DFT results

Within GW (G₀W₀@PBE), cuprite dicopper oxide (ε_[110] = +1.5%, uniaxial) is found to have a calculated E_gap of 1.04 eV. When unstrained Cu2O (Pn-3m) is measured, the band gap is 2.2 eV (0 K).